## GaAgTeS (space group Cc, no. 9)
hybrid DFT (HSE06) results
magnetic moment: 0.00 μB/atom

## VTi$_{2}$ZnN$_{2}$ (space group P6$_{3}$/mmc, no. 194)
DFT-PBEsol results
magnetic moment: 0.00 μB/atom

## ZnMg$_{2}$Te$_{3}$ (space group Imm2, no. 44)
r2SCAN+rVV10 results
magnetic moment: 0.00 μB/atom

## Ti$_{5}$CaSr$_{2}$Ba$_{2}$O$_{15}$ (space group Pm, no. 6)
hybrid DFT (HSE06) results
magnetic moment: 0.00 μB/atom

## In$_{2}$NiCa (space group Cmcm, no. 63)
DFT (r2SCAN) results
magnetic moment: 0.00 μB/atom

## IrTi$_{3}$O (space group Cmcm, no. 63)
DFT (r2SCAN) results
magnetic moment: 0.00 μB/atom

## trisodium vanadate (space group Pmn2$_{1}$, no. 31)
r2SCAN+rVV10 results
magnetic moment: 0.00 μB/atom

## BaSb$_{2}$O$_{7}$B$_{2}$ (space group Cmcm, no. 63)
DFT (r2SCAN) results
magnetic moment: 0.00 μB/atom